First-principles data

clean TiN (100) facet, (ethylcyclopentadienyl)(pyrrolyl)ruthenium adsorbed on a full inhibitor layer of acetic acid (bound by AcOH → C2H3O2* + ½ H2; 5.6 per nm²), less one molecule per cell,, 1.78 nm² cell | transition-state theory on optB88-vdW//r²SCAN+rVV10 (remark: not checked against measurements; its electronic state is in doubt; with estimated vibrations) | Arrhenius activation energy of molecular desorption (250 °C) 1.52 eV | log10 of the rate constant of molecular desorption in s⁻¹ (150 °C) -0.2 | log10 of the rate constant of molecular desorption in s⁻¹ (250 °C) 3.3 | log10 of the rate constant of molecular desorption in s⁻¹ (350 °C) 5.6
Si(100)-2×1 fully covered by H–Si–Si–OH dimers with the same orientation along the row, tetrakis(ethylmethylamido)hafnium adsorbed, 1.18 nm² cell | transition-state theory on r²SCAN+rVV10 (remark: not checked against measurements; crowded by its periodic images) | Arrhenius activation energy of molecular desorption (250 °C) 1.18 eV | log10 of the prefactor of molecular desorption in s⁻¹ (250 °C) 22.2 | log10 of the rate constant of molecular desorption in s⁻¹ (150 °C) 8.0 | log10 of the rate constant of molecular desorption in s⁻¹ (250 °C) 10.8 | log10 of the rate constant of molecular desorption in s⁻¹ (350 °C) 12.6
amorphous SiO2 surface bearing 4.1 OH groups per nm², (cyclopentadienyl)tris(dimethylamido)hafnium adsorbed on a full inhibitor layer of octylphosphonic acid (bound by OctPO3H2 + OH* → PC8H18O3* + H2O; 4.1 per nm²), less one molecule per cell,, 1.45 nm² cell | transition-state theory on HSE06-D3(BJ)//r²SCAN+rVV10 (remark: not checked against measurements; one patch of a glass that a learned potential made; the reference layer relaxed to a lower form; the slab has a lower form; with estimated vibrations) | Arrhenius activation energy of molecular desorption (250 °C) 0.69 eV | log10 of the rate constant of molecular desorption in s⁻¹ (150 °C) 10.9 | log10 of the rate constant of molecular desorption in s⁻¹ (250 °C) 12.5
bare Ru(10-10), tetrakis(dimethylamido)hafnium adsorbed on a full inhibitor layer of (dimethylamino)trimethylsilane (bound by SiMe3(NMe2) → SiC5H14N* + ½ H2; 2.2 per nm²), less one molecule per cell,, 0.92 nm² cell | transition-state theory on r²SCAN+rVV10 (remark: not checked against measurements; crowded by its periodic images; its electronic state is in doubt; r2SCAN+rVV10's magnetism here may be an artefact; with estimated vibrations) | Arrhenius activation energy of molecular desorption (250 °C) 1.23 eV | log10 of the prefactor of molecular desorption in s⁻¹ (250 °C) 19.1 | log10 of the rate constant of molecular desorption in s⁻¹ (150 °C) 4.4 | log10 of the rate constant of molecular desorption in s⁻¹ (250 °C) 7.2 | log10 of the rate constant of molecular desorption in s⁻¹ (350 °C) 9.1
amorphous HfO2 surface bearing 6.7 OH groups per nm², tris(cyclopentadienyl)lanthanum adsorbed on a full inhibitor layer of (dimethylamino)trimethylsilane (bound by SiMe3(NMe2) + H* → SiC3H9* + C2H7N; 2.5 per nm²), 1.19 nm² cell | transition-state theory on ωB97M-V//r²SCAN+rVV10 (remark: not checked against measurements; one patch of a glass that a learned potential made; with estimated vibrations) | Arrhenius activation energy of molecular desorption (250 °C) 1.19 eV | log10 of the rate constant of molecular desorption in s⁻¹ (150 °C) 3.4 | log10 of the rate constant of molecular desorption in s⁻¹ (250 °C) 6.1 | log10 of the rate constant of molecular desorption in s⁻¹ (350 °C) 7.9
amorphous Si2N2O with 1.7 NH2, 3.4 OH and 3.4 NH per nm², bis(ethylcyclopentadienyl)ruthenium adsorbed on a full inhibitor layer of (dimethylamino)trimethylsilane (bound by SiMe3(NMe2) + H* → SiC3H9* + C2H7N; 2.5 per nm²), 1.18 nm² cell | transition-state theory on HSE06-D3(BJ)//r²SCAN+rVV10 (remark: not checked against measurements; one patch of a glass that a learned potential made; the slab has a lower form; with estimated vibrations) | Arrhenius activation energy of molecular desorption (250 °C) 0.59 eV | log10 of the rate constant of molecular desorption in s⁻¹ (150 °C) 11.1 | log10 of the rate constant of molecular desorption in s⁻¹ (250 °C) 12.5
hydroxylated monoclinic ZrO2(-111), with 4.5 bridging OH per nm², carrying the product of Mo(C6H6)2 → Mo(C6H6)* + C6H6, H2 adsorbed, 1.33 nm² cell | transition-state theory on HSE06-D3(BJ)//r²SCAN+rVV10 (remark: not checked against measurements; the precursor's own reaction is doubtful) | Arrhenius activation energy of molecular desorption (250 °C) 0.05 eV | log10 of the rate constant of molecular desorption in s⁻¹ (150 °C) 12.5 | log10 of the rate constant of molecular desorption in s⁻¹ (250 °C) 12.7 | log10 of the rate constant of molecular desorption in s⁻¹ (350 °C) 12.7 | log10 of the rate constant of molecular desorption in s⁻¹ (450 °C) 12.8
amorphous RuO2 film on Ru(0001) bearing 3.8 OH/nm² (model of the native oxide on Ru), bis(tert-butylimido)bis(dimethylamido)molybdenum adsorbed, 1.57 nm² cell | transition-state theory on optB88-vdW//r²SCAN+rVV10 (remark: not checked against measurements; includes a change of the surface's moments; its electronic state is in doubt; one patch of a glass that a learned potential made) | Arrhenius activation energy of molecular desorption (250 °C) 3.01 eV | log10 of the rate constant of molecular desorption in s⁻¹ (150 °C) -12.0 | log10 of the rate constant of molecular desorption in s⁻¹ (250 °C) -5.1 | log10 of the rate constant of molecular desorption in s⁻¹ (350 °C) -0.5 | log10 of the rate constant of molecular desorption in s⁻¹ (450 °C) 2.9